Calculated properties

When La on Zr's site next to a vacancy of O in monoclinic ZrO2 (space group P21/c) (charge -1, on the O site with 3 Zr at 2.05 to 2.16 Å, atom: O with 2 Zr at 1.99 to 2.10 Å and 1 La at 2.25 Å, 2.3 Å from the defect) is calculated with r2SCAN meta-GGA (remark: the vacancy's electrons may be shared out unevenly), the Bader charge of O (ground state) is -1.29 e and the change in the Bader charge of O (from the perfect crystal) is 0.01 e. We ran RPBE-D3//r²SCAN+rVV10 on MoCl$_5$ adsorbed on single-layer WS$_2$ without a substrate (molecularly adsorbed at 0.72 per nm²) (remark: not checked against measurements; the gap nearly closes, so it's sensitive to the cell and method) and found that its adsorption energy (negative if bound) is -0.60 eV. When the Ge–Hf complex (Ge$_{\mathrm{Si}}$–Hf$_{\mathrm{Si}}$) in beta-trisilicon tetranitride (ground-state structure at each charge state q) is calculated with HSE06 hybrid DFT (remark: not checked against measurements), the lowest principal value of the elastic dipole (positive if it expands the crystal) (charge -2, Fermi level at the valence band top) is 10.1 eV, the middle principal value of the elastic dipole (positive if it expands the crystal) (charge -2, Fermi level at the valence band top) is 25.6 eV and the highest principal value of the elastic dipole (positive if it expands the crystal) (charge -2, Fermi level at the valence band top) is 41.6 eV. We ran PBEsol on r²SCAN geometries on vanadium at the Mo position in moly disilicide (MoSi$_2$) (space group I4/mmm, no. 139) (remark: not checked against measurements; may not be converged with the cell's size) and found that its solution energy (against bulk V and bulk Mo) is 0.15 eV.